## Y2In12Sn10PTe23 (Imm2), (013) surface
r2SCAN+rVV10 results
specific surface energy: 0.4 J m-2

## (111)-oriented Au3InPt4 surface (P4/mmm)
r2SCAN results
specific surface energy: 1.3 J m-2

## ordered In0.5Al0.5N (Cm)
HSE06 results
calculated VBM–CBM gap: 2.7 eV
measured: In0.5Al0.5N (alloy, wurtzite, P63mc): optical gap = 2.56 eV (film, sputtered on sapphire, degenerate n-type 10^20-10^21 cm-3, Burstein-Moss shifted)

## (100)-oriented B2Ru5WZr2 surface (P4/mbm)
r2SCAN results
specific surface energy: 3.0 J m-2